the titanium nickel antimonide Ti₃Ni₄Sb₄ [I-42m] was studied in r²SCAN (remark: signs depend on the cell's orientation), where its piezoelectric matrix element d14 (strain-charge form) equals -5.6 pC/N and its piezoelectric matrix element d36 (strain-charge form) equals -5.4 pC/N.
Within HSE, the iron gold oxide FeAu₃O₆ [C2/m] is found to have an ε_∞ of 6.56, an optical refractive index of 2.56, a birefringence magnitude of 0.637, a sub-bandgap reflectance of 0.192 and an electronic polarizability α_e of 20.1 Å³ per formula unit.
the nickel manganese sulfide NiMnS₄ [C2/m] was studied in r2SCAN+rVV10 (remark: without LO-TO splitting), where its highest optical phonon frequency at Γ equals 377 cm-1.
the copper gallium telluride CuGa₅Te₈ [P-42m] was studied in r2SCAN+rVV10, where its average on-site IFC (Cu) equals 71 N/m, its average on-site IFC (Ga) equals 122 N/m and its average on-site IFC (Te) equals 112 N/m.
Mobile holes (h⁺) in GaSnO₄B [Pnma] was studied in HSE06 with spin–orbit coupling, where its 300 K Seebeck coefficient when doped to 1e+18 carriers per cubic centimeter equals 576 uV/K, its 300 K Seebeck coefficient when doped to 1e+19 carriers per cubic centimeter equals 379 uV/K, its 300 K Seebeck coefficient when doped to 1e+20 carriers per cubic centimeter equals 190 uV/K and its 300 K Seebeck coefficient when doped to 1e+21 carriers per cubic centimeter equals 52 uV/K.
Within r²SCAN, Be₂KB₃O₇ [C2/c] is found to have an average on-site IFC (K) of 46 N/m, an average on-site IFC (Be) of 269 N/m, an average on-site IFC (B) of 669 N/m and an average on-site IFC (O) of 417 N/m.
Within r2SCAN and r2SCAN+rVV10, YAlTe3 [Ama2] (remark: signs depend on the cell's orientation) is found to have a clamped-ion electro-optic coefficient r33 of 2.05 pm/V, a clamped-ion electro-optic coefficient r51 of -1.33 pm/V, a clamped-ion electro-optic coefficient r23 of -0.12 pm/V, a clamped-ion electro-optic coefficient r13 of -1.34 pm/V and a clamped-ion electro-optic coefficient r42 of -0.09 pm/V.
Within r2SCAN+U, the potassium cobalt oxide K₄CoO₄ [P4₂/nmc] is found to have a theoretical E_gap of 2.19 eV.
Within HSE06 with spin–orbit coupling, mobile holes (h⁺) in Rh₅Sc₂GeB₂ [P4/mbm] is found to have a 900 K Seebeck coefficient when doped to 1e+18 carriers per cubic centimeter of -28 uV/K, a 900 K Seebeck coefficient when doped to 1e+19 carriers per cubic centimeter of -28 uV/K, a 900 K Seebeck coefficient when doped to 1e+20 carriers per cubic centimeter of -28 uV/K and a 900 K Seebeck coefficient when doped to 1e+21 carriers per cubic centimeter of -26 uV/K.
RbV5S8 [Cm] (at 300 K) was studied in r²SCAN, where its lattice thermal conductivity κ_L in the a direction equals 3.0 W/m·K, its lattice thermal conductivity along the b axis equals 7.1 W/m·K and its κ_L along c equals 2.8 W/m·K.
Within r²SCAN, Ba₄Sb₂O₉ [P6₃/m] is found to have an ε_s of 15.0.
Within r²SCAN, the calcium indium aluminum oxide Ca₂InAlO₅ [Cmc2₁] is found to have a position of the strongest Raman peak of 478 cm-1, a percent area of the most intense Raman band of 18, an absolute Raman scattering efficiency of the strongest line of 29 ×10⁻⁹ per cm per sr, a combined scattering efficiency of all Raman-active modes of 160 ×10⁻⁹ per cm per sr and a Tr(ε_∞)/3 of 3.61.